| compound | space group | functional | net spin moment [μB/atom] |
|---|---|---|---|
| NiCo4Ge2 | R-3m | AM05 | 0.27 |